## the aqueous equilibrium [Sb(OH)3] + NH3 ⇌ [Sb(NH3)(OH)3]
LC-ωPBE-D3(BJ)/SMD//B3LYP-D4 with no outer waters results
remark: not checked against measurements, and ωB97M-V/SMD's mean absolute error on binding constants is 8.1 log units
log Keq at 25 °C: -2.1

## ligand substitution [Hf(OH)2(H2O)6]²⁺ + C3H4O4 ⇄ [Hf(C3H2O4)(H2O)6]²⁺ + 2 H2O in aqueous medium, ligand, in any protonation state: malonate
LC-ωPBE-D3(BJ)/SMD//B3LYP-D4 with no outer waters results
remark: not checked against measurements, and ωB97M-V/SMD's mean absolute error on binding constants is 8.1 log units
log Keq at 25 °C: 7.9

## formation of [SbF2(OH)(H2O)2] from [SbF(OH)2(H2O)] and HF in aqueous solution
ωB97M-V/SMD//B3LYP-D4 with no outer waters results
remark: not checked against measurements, and ωB97M-V/SMD's mean absolute error on binding constants is 8.1 log units
log Keq at 25 °C: 4.2
ΔrG° at 25 °C: -24.1 kJ mol⁻¹

## conversion of [VO2Cl(OH)]⁻ to [VO2Cl2]⁻ in water that consumes one Cl⁻ and one H⁺ and releases one H2O
r2SCAN-D4/SMD//B3LYP-D4 with no outer waters and a literature proton hydration energy results
remark: not checked against measurements, and ωB97M-V/SMD's mean absolute error on binding constants is 8.1 log units
log Keq at 25 °C: 6.5

## ligand exchange [SnCl3(OH)(H2O)2] + Cl⁻ + H⁺ ⇌ [SnCl4(H2O)2] + H2O in water
ωB97M-V/SMD//B3LYP-D4 with 12 explicit outer waters results
remark: not checked against measurements, and ωB97M-V/SMD's mean absolute error on binding constants is 1.8 log units
log Keq at 25 °C: 0.6
ΔrG° at 25 °C: -3.3 kJ mol⁻¹

## the aqueous equilibrium [SiO(OH)3]⁻ + C6H5NO2 ⇌ [Si(C6H4NO2)(OH)4]⁻, ligand, in any protonation state: picolinate
DLPNO-CCSD(T)/CBS//B3LYP-D4 plus ωB97M-V/SMD solvation with no outer waters results
remark: not checked against measurements, and ωB97M-V/SMD's mean absolute error on binding constants is 8.1 log units
log Keq at 25 °C: -2.3

## reaction [NbOF2(OH)2(H2O)]⁻ + HF ⇌ [NbOF3(OH)(H2O)]⁻ + H2O in aqueous solution
ωB97M-V/SMD//B3LYP-D4 with 12 explicit outer waters results
remark: not checked against measurements, and ωB97M-V/SMD's mean absolute error on binding constants is 1.8 log units
log Keq at 25 °C: 4.3
ΔrG° at 25 °C: -24.7 kJ mol⁻¹

## substitution step from [MoO2(OH)2(H2O)] + C6H6O2 to [MoO2(C6H5O2)(OH)(H2O)] + H2O in water, ligand, in any protonation state: catecholate
ωB97M-V/SMD//B3LYP-D4 with 12 explicit outer waters plus a DLPNO-CCSD(T) correction found without them results
remark: not checked against measurements, and ωB97M-V/SMD's mean absolute error on binding constants is 1.8 log units
log Keq at 25 °C: 9.1